{"compound": "alpha-Al2O3", "space_group": "R-3c", "system": "Ir on Al's site, charge +1, spin 1/2, about C3 symmetry, nucleus: Al with 6 O at 1.81 to 2.07 Å, 2.72 Å from the atom with the most spin", "method": "PBEsol on HSE06 geometries", "e²qQ/h of ²⁷Al [MHz]": 7.25, "atomic spin population (Voronoi partitioning) [electrons]": 0.004}
{"compound": "wurtzite AlN", "space_group": "P6₃mc, hexagonal", "system": "defect pair of a Be substitutional on Al and a Li substitutional on Al, charge -1, spin 1, about C1 symmetry, nucleus: Al with 4 N at 1.87 to 1.91 Å, 4.58 Å from the atom with the most spin", "method": "r²SCAN on HSE06 geometries", "e²qQ/h of ²⁷Al [MHz]": 5.12, "atomic spin population (Voronoi partitioning) [electrons]": -0.005}
{"compound": "sinoite (Si₂N₂O)", "system": "defect pair of an Al substitutional on Si and antisite O on the N sublattice, charge -1, spin 1/2, about C1 symmetry, nucleus: Al with 2 O at 1.71 to 1.74 Å and 2 N at 1.83 to 1.84 Å, part of the defect, 3.65 Å from the atom with the most spin", "method": "hybrid DFT (HSE06)", "remark": "this charge is never the stable one; the sign means little, as η is near 1", "e²qQ/h of ²⁷Al [MHz]": -2.94, "EFG asymmetry parameter η": 0.97}